Simulation summary

vacancy-compensated Yb-doped Pca2₁ ZrO2, Yb on 12.5% of cation sites and vacancies on 3.12% of O sites, stress-free, one Zr28Yb4O62 SQS, homogeneous ferroelectric reversal along the tetragonal-mediated path by DFT-PBEsol (remark: not checked against measurements) -> polarization reversal barrier 10.0 meV per formula unit, ΔE between final and initial polarization states, E_final − E_initial, with dopants kept on their original sites 1.0 meV per formula unit, c-axis spontaneous polarization, half the polarization change on switching 37.1 μC/cm2
bare (0001)-oriented Ru, band of the umbrella of CH3 bonded to Si (one mode per cell) at the reacting site before the step Cl* + SiMe3* → SiMe3Cl (earlier: SiMe3Cl dissociates at its bond to Cl), 1.0 nm² supercell by DFT-PBEsol (remark: such values missed their lab check in r2SCAN+rVV10) -> ν̃_harm 1178 cm^-1
reaction BCl* + H* → HCl* + B* on Rh(211) by RPBE//rev-vdW-DF2 (remark: freeing the products takes more than this barrier; probably too high; only an estimate, as no saddle converged; a reactant or product has no intact minimum) -> activation energy relative to the separately adsorbed reactants 1.10 eV
dimethylaluminium chloride adsorbed on adsorbate-free ZrN(100), adsorbed without dissociation, 0.73/nm² by vdW-DF2 (remark: the same calculation in r2SCAN+rVV10 missed its lab check) -> E(adsorbate/surface) − E(surface) − ½E([AlMe2Cl]2) -1.49 eV
3R-moly disulfide [R3m, rhombohedral], silicon on the sulfur site, at the 3a Wyckoff position with 3 Mo nearest neighbours, average distance 2.40 Å by DD-RSH-CAM (remark: a lower state may be missing; a further charge may be stable) -> highest stable defect charge state 0.00 e, lowest stable charge state -2 e
Ti(HN(CH3)2)Cp(NH) adsorbed on N/Ti-terminated TiN(100) by r2SCAN+rVV10//rev-vdW-DF2 (remark: the same calculation in rev-vdW-DF2 missed its lab check) -> formation energy referenced to solid Ti and gas-phase CH4, NH3 and H2 5.19 eV
amorphous In-Ga-Zn-O (In:Ga:Zn = 4:2:3), Ga atom (neighbours O at 1.85, 1.85 and 1.89 Å; H at 1.60 Å; nearest metal Zn at 2.89 Å; 1.6 Å from the defect) at interstitial H (charge -1; as H on metal; nearest metals Ga at 1.6 Å, Zn at 2.0 Å, In at 2.7 Å, Zn at 3.0 Å and Zn at 3.3 Å) by r2SCAN ΔSCF (remark: not checked against measurements; a learned potential made the glass; usually not the lowest form at this charge; without the cell's charged background, about 0.2 eV higher per unit of positive charge) -> Ga 2p core-level binding energy shift relative to the Ga average in the defect-free film -0.25 eV
aqueous [Ni(C2H3N3)(H2O)5]²⁺, octahedral, triplet, ligand bound by 1 ring N, protonated at ring N; ligand, in any protonation state: 1,2,4-triazole by ωB97M-V/SMD//B3LYP-D4 with no outer waters -> WBI between Ni and the donor N atom in the ligand ring 0.23, Ni–OH2 Wiberg bond index 0.16
monoclinic HfO2 [P21/c], interstitial N, charge +1, atom: N with 2 O at 1.47 to 1.52 Å and 2 Hf at 2.16 to 2.45 Å, part of the defect by HSE06 ΔSCF on r2SCAN geometries (remark: such values missed their lab check) -> N 1s binding energy minus that of nitrogen substituting for oxygen in charge state -1 5.70 eV
near-interface Ge vacancy in SiO2/Si0.75Ge0.25(001) (Si0.75Ge0.25 pseudomorphic to Si), 6.3 Å into Si0.75Ge0.25 from interface no. 1, site having 1 Ge and 3 Si atoms as bonding partners by hybrid DFT (HSE06) (remark: one site in one model; this method missed its lab check) -> isotropic Si-29 hyperfine coupling constant of the atom with the largest spin density, charge state -1 -292.7 MHz
[Bi(NH3)5(H2O)3]^3+ + NH3 <=> [Bi(NH3)6(H2O)2]^3+ + H2O (aqueous) by r2SCAN-D4/SMD//B3LYP-D4 with 12 explicit outer waters (remark: the same calculation in ωB97M-V/SMD missed its lab check; the method's mean absolute error on like measurements is 1.9 log units) -> log K for binding at 25 °C 0.8
polar orthorhombic (Pca21) ZrO2 with Sr on 3.12% of the cation sites and compensating vacancies on 1.56% of the O sites, (001) film at 0% biaxial strain, one quasi-random Zr31SrO63 cell by DFT (r2SCAN) (remark: not checked against measurements) -> direction-averaged clamped-strain static permittivity 26.0, static dielectric constant normal to the film at fixed strain 28.5, ε_∞ (mean) 4.97, ε_11^S (static, a = long axis) 22.2, ε_b at fixed strain (static) 27.4, κ along the polar axis c (static, fixed strain) 28.5
gas-phase ion-pair dissociation e⁻ + BHF → BF⁺ + H⁻ + e⁻ by B2GP-PLYP-D3(BJ)//ωB97X-D3(BJ) (remark: not checked against measurements) -> reaction threshold energy from thermochemistry at 0 K 12.49 eV
wurtzite aluminium nitride [P63mc, hexagonal], silver on the aluminum site by DFT (r2SCAN) -> shortest Ag–N separation, defect charge +1 2.12 Å, magnitude of the Ag displacement from its lattice site for defect charge +1 0.00 Å, shortest Ag–N separation, defect charge 0 2.13 Å, magnitude of the Ag displacement from its lattice site for defect charge 0 0.06 Å, shortest Ag–N separation, defect charge -1 2.15 Å, magnitude of the Ag displacement from its lattice site for defect charge -1 0.02 Å
amorphous In-Ga-Zn oxide (In:Ga:Zn = 3:1:1), O atom (of a hydroxyl; neighbours Ga at 2.04 Å (which has 5 O), In at 2.28 Å (5 O), In at 2.34 Å (6 O); H at 0.979 Å; 0.98 Å from the defect) at interstitial H (charge +1; as a hydroxyl; nearest metals Ga at 2.5 Å, Zn at 2.6 Å, In at 2.7 Å, In at 2.9 Å and In at 3.1 Å) by LAK on r2SCAN geometries (remark: such values missed their lab check; a learned potential made the glass) -> ¹⁷O quadrupolar coupling constant C_Q -5.94 MHz, electric-field-gradient (EFG) asymmetry η 0.55
C2H6 adsorbed on the Si-terminated TiSi(210) surface (b < c < a) by detailed balance with unit sticking on optB88-vdW//rev-vdW-DF2 (remark: the same calculation in rev-vdW-DF2 missed its lab check on binding energies) -> log10 of the thermal desorption rate constant k_des in s⁻¹ at 200 °C 11.1, log10 of the thermal desorption rate constant k_des in s⁻¹ at 300 °C 11.7, log10 of the thermal desorption rate constant k_des in s⁻¹ at 400 °C 12.0
surface of amorphous Al2O3, initially clean, with HF adsorbed at an areal density of 5.4 nm⁻², surface unit cell of 1.11 nm² by r2SCAN+rVV10 (remark: a rebuilt layer, which a real surface needn't reach; one patch of a glass that a learned potential made; the slab may be too thin) -> change in vacuum level on surface modification, aligned to the potential in the slab interior -0.91 eV
beta-Si3N4 [P63/m], Si on N's site next to a vacancy of N, on the N site with 3 Si neighbours at a mean 1.74 Å and the N site with 3 Si neighbours at a mean 1.74 Å, net spin 1 μB at charge -1 and 0 μB at charge -2 by hybrid DFT (HSE06) (remark: one charge is never the lowest (negative U); such energies were too low in their lab check) -> classical (Franck-Condon) emission energy for radiative electron capture at charge -1 1.43 eV, vertical electron photoionization energy of the defect in charge state -2 2.95 eV, vertical transition energy for radiative hole capture, initial charge state -2 2.82 eV, vertical optical ionization energy, hole to the valence band, initial charge state -1 4.33 eV
hydrogen interstitial (H_i) in amorphous Ga2O3, E_F at CBM, ½H2 as reference state, 180-atom structure no. 6 by DFT (r2SCAN) (remark: a learned potential made the glass; the activation energy is too high, to judge by measurements) -> formation energy of the most stable site plus percolation barrier for migration, charge +1 0.89 eV
HN(CH3)2 on the (321) surface of molybdenum by RPBE//rev-vdW-DF2 (remark: the same calculation in rev-vdW-DF2 missed its lab check) -> energy of adsorption (negative = exothermic) -0.70 eV, ΔE_f (vs. CH4(g), NH3(g), H2(g)) 1.49 eV
asymmetric 35.4° grain boundary (1 -4 1)/(-11 -4 5) (Σ27) in L12 Al3Lu by DFT (r2SCAN) -> largest interstitial site radius, center to nearest nucleus 2.45 Å
dissociation step *Si2 → 2 *Si on the (110) facet of IrAl terminated by both Al and Ir by optB88-vdW//rev-vdW-DF2 (remark: the same calculation in rev-vdW-DF2 missed its lab check; the saddle is mainly another motion than the bond's breaking) -> activation energy (E_a) relative to the adsorbed reactant state 0.05 eV
hcp Ru(0001) / 4 atomic planes of bcc Mo(110) / hcp Ru(0001) junction, bottom layer first, near-coincidence cell with 15, 14 and 15 surface unit cells, strain no more than 1.8%, twist angles between neighbouring crystals' close-packed directions θ_1 = 11°, θ_2 = 11° by DFT (r2SCAN) (remark: this method missed its lab check; an idealized interface) -> Mo/upper Ru interface work of adhesion 4.97 J m-2
EtSH adsorbed on fluorinated anatase TiO2(101), with 5.2 terminal F and 5.2 bridging F per nm², coverage 0.86 per nm², intact by r2SCAN+rVV10 (remark: the gap nearly closes, so it's sensitive to the cell and method) -> total Bader charge summed over the adsorbate atoms, net of nuclear charge 0.20 e, vacuum level shift upon adsorption -0.41 eV
C dangling bond (backed by three C, a C on a Si site of the top layer) with added F near the interface of SiO2 on the polar faces of 4H-SiC (model 4), distance from interface 1 1.1 Å, within 4H-SiC, (0001) Si-face in contact with SiO2 by HISS (remark: one site in one model; the site was built around H, so may be tight; a lower structure may be missing; not checked against measurements) -> passivation energy (negative if exothermic) relative to molecular F2, for E_F at the 4H-SiC mid-gap -3.79 eV, passivation reaction energy (negative if exothermic) from HF, releasing 1/2 H2 (Fermi level at mid-gap of 4H-SiC) -0.75 eV
the gas-phase dissociative ionization e⁻ + AlMe(NCO) → Al(NCO) + CH3⁺ + 2 e⁻ by ωB97M-V//ωB97X-D3(BJ) (remark: not checked against measurements) -> reaction threshold energy from thermochemistry at 0 K 11.12 eV
trigonal Al3Cu2 [P-3m1, trigonal], geometry optimized at the r²SCAN level by DFT-PBEsol -> ⟨v_F⟩ 10.2 ×10⁵ m/s
Ta_Ni at the Σ5 (310)[001] STGB of CsCl-type NiAl, substitutional at the most compressed Ni site, one solute per 0.78 nm² by DFT (r2SCAN) (remark: not checked against measurements) -> ΔE_seg from a substitutional site in bulk NiAl (negative = attractive) -0.56 eV
gaseous HfCp2Br2, name: dibromobis(cyclopentadienyl)hafnium by ωB97M-V//ωB97X-D3(BJ) -> C 2p component of the MO emptied upon vertical ionization 63 %, Br 4p component of the MO emptied upon vertical ionization 32 %, RMS radius of the orbital vacated by vertical ionization 2.7 Å
isolated Rh atom on suspended defect-free single-layer 2H-MoS2, strained 6% biaxially in tension by rev-vdW-DF2 on r2SCAN+rVV10 geometries (remark: not checked against measurements; a trap on the path costs more to leave) -> activation energy for penetration of the sheet from the site where it lands 1.16 eV
antipolar orthorhombic (Pbca) ZrO2 with Sn on 6.25% of the cation sites and uncompensated vacancies on 1.56% of the O sites, stress-free, one quasi-random Zr30Sn2O63 cell by HSE06 on r2SCAN+rVV10 geometries (remark: not checked against measurements) -> highest occupied energy level vs. that of the polar Pca2_1 polymorph, aligned on the anions 0.03 eV, E_CBM − E_CBM(polar Pca21 phase), aligned at the anions 0.03 eV
amorphous InZnO_x (In/Zn = 1/1), O atom (bonded to 3 In and 2 Zn; to 2 In and 2 Zn without the defect; 3.41 Å from the defect) at an O vacancy holding one H (charge +1; as H on metal; the missing O was bonded to 4 In; nearest metals In at 2.1 Å, In at 2.2 Å, In at 2.2 Å, In at 2.4 Å and Zn at 3.5 Å) by LAK on r2SCAN geometries (remark: such values missed their lab check; a learned potential made the glass) -> ¹⁷O quadrupolar coupling constant C_Q -2.06 MHz